DFT-PBEsol run on Sc2AlN3 [C2/m] finished: bulk modulus = 219 GPa
DFT-PBEsol run on Mg2 S1 Se4 Zn3 [Cm, no. 8] finished: bulk modulus = 59 GPa
DFT-PBEsol run on Al2 Cu2 Hf1 Zn2 Zr1 [P-4m2, no. 115] finished: bulk modulus = 128 GPa
PET-OMat-S (machine-learned potential) run on Ba1 Br5 Cl1 Pb2 [Cm, no. 8] finished: bulk modulus = 17 GPa
DFT-HSE06 run on Ga2 In1 Na1 S4 [I4/m, no. 87] finished: bulk modulus = 31 GPa
MACE-MPA-0+D3(BJ) (machine-learned potential) run on Au1 K5 Sb2 [R-3m, no. 166] finished: bulk modulus = 20 GPa
MACE-MPA-0 (machine-learned potential) run on As2 Lu1 O8 Sc1 [I-4, no. 82] finished: bulk modulus = 153 GPa
DFT-r2SCAN run on Ge2 S3 Sn1 Te1 [Cm, no. 8] (remark: doubtful: it relaxed to a cell whose proportions differ from the given one's by over 8%) finished: bulk modulus = 25 GPa
DFT-PBEsol run on Ag1 Au1 Ba1 Mg1 [R3m, no. 160] finished: bulk modulus = 42 GPa
PET-OMat-S (machine-learned potential) run on TiPSe [Immm] finished: bulk modulus = 101 GPa
PET-OMAD-S (machine-learned potential) run on Al3 Cu1 Pt1 Rh1 [I4/mmm, no. 139] (remark: doubtful: it relaxed to a cell whose proportions differ from the given one's by over 8%) finished: bulk modulus = 162 GPa
PET-OMat-S (machine-learned potential) run on HfVSi2O7 [C2] finished: bulk modulus = 149 GPa
DFT-PBEsol run on P2 Sc1 Ti1 V2 [I4mm, no. 107] finished: bulk modulus = 169 GPa
DFT-HSE06 run on Au2SbCuIn2 [P-4m2] finished: bulk modulus = 76 GPa
r2SCAN+D3(BJ) run on As2 Hg3 P3 Sb1 [Cm, no. 8] finished: bulk modulus = 26 GPa
DFT-PBEsol run on Nb1 Pd2 Zn3 [P4mm, no. 99] finished: bulk modulus = 148 GPa